At the DFT-PBE level, a neutral O interstitial in rutile CrO2 (space group P42/mnm) (24-atom cell) shows a density of states within about 0.4 eV of the Fermi energy of 0.301 states/eV per atom, a spin polarization near EF of 99.87 %, a total magnetic moment per cell of 16 Bohr magnetons and a highest spin magnetic moment among all atomic sites of 2.427 Bohr magnetons.
At the DFT-r2SCAN level, tetragonal Bi2O2Te(101) surface (space group I4/mmm) (slab thickness = 7.6 Å) shows an electron affinity χ of 3.17 eV.
At the DFT-PBE level, P substituting for N in Cu3N (space group Pm-3m) (1 in 8) shows a theoretical energy gap between occupied and unoccupied states of 0.042 eV.
At the optB88-vdW level, tetragonal intermetallic Ag2CoSn (space group P4/nmm) shows a density of states within about 0.2 eV of the Fermi energy of 0.444 states/eV per atom.